Calculated properties

formula & symmetry & system & method & remark & result \\
\hline
Ni$_{2}$ZnO$_{4}$ & I4$_{1}$/a & - & PET-OMat-S (machine-learned potential) & - & volume per atom 10.2 Å3/atom \\
Si$_{4}$Ge$_{3}$C & P$\bar{4}$3m & lead-on-germanium substitution ($\mathrm{Pb_{Ge}}$), 1 in 12 & PBE & - & average DOS within approximately ±0.4 eV of the Fermi level 0.135 states/eV per atom \\
ordered Hf$_{0.25}$Ti$_{0.75}$O$_{2}$ & Amm2 & - & PBE & doubtful & CBM effective mass 1.55 m_e \\
In3PAsSb & Cm & - & PBEsol & - & ΔE$_{f}$ -0.14 eV/atom \\